First-principles data

Compound	Symmetry	Method	V/N [Å³/atom]
Mn21Si2C6	R3, No. 146	r²SCAN	10